DFT results

* Ba2Zn3F10 (C2/m): r2SCAN modulus of elasticity in shear 30 GPa, elastic modulus 80 GPa
* GaSb2Ti5 (I4/mcm): r2SCAN modulus of elasticity in shear 74 GPa, elastic modulus 186 GPa
* CTiV (I-42d): r2SCAN modulus of elasticity in shear 113 GPa, elastic modulus 288 GPa
* Nb4SiTe4 (Pbam): r2SCAN+rVV10 modulus of elasticity in shear 20 GPa, elastic modulus 48 GPa
* Ag4TeSe5 (P1): r2SCAN modulus of elasticity in shear 8 GPa, elastic modulus 20 GPa
* HgLu3N (Pm-3m): r2SCAN modulus of elasticity in shear 86 GPa, elastic modulus 203 GPa
* AgBi5S8 (F-43m): r2SCAN+rVV10 modulus of elasticity in shear 8 GPa, elastic modulus 23 GPa
* FeP18Sb18Sc35 (P3m1): r2SCAN modulus of elasticity in shear 49 GPa, elastic modulus 123 GPa